compound; space group; case; method; Se nearest-neighbour distance at the dislocation core (q = 0) [Å]; Löwdin atomic charge of Se at the dislocation core (defect charge state 0) [e]; separation between the most favourable binding site and the centre of the dislocation core in charge state 0 [Å]; Voronoi excess volume, before segregation, of its most favourable core site at charge 0 [%]
Si; Fd-3m; Se on Si's site at the perfect 60° dislocation, Burgers vector 1/2⟨110⟩, line along ⟨110⟩, glide plane (111), core structure: glide set, with a 5/7 ring and its core atoms paired along the line, one defect per 15.4 Å of line; r2SCAN; 2.32; -0.07; 0.8; 2.6